We ran r²SCAN + T-matrix and Boltzmann transport on the Fe interstitial (Fe_i) in 4H-SiC (4H polytype, charge +2, no free-carrier scattering, 1e20 defects/cm³) (remark: this method missed its lab check on dopants that give free carriers; the defect's scattering is probably a little low) and found that its mean phonon-defect scattering rate (2 THz) is 0.33 ns⁻¹, its mean phonon-defect scattering rate (3 THz) is 1.8 ns⁻¹, its mean phonon-defect scattering rate (4 THz) is 6.4 ns⁻¹, its mean phonon-defect scattering rate (6 THz) is 40 ns⁻¹, its mean phonon-defect scattering rate (8 THz) is 130 ns⁻¹ and its mean phonon-defect scattering rate (12 THz) is 120 ns⁻¹.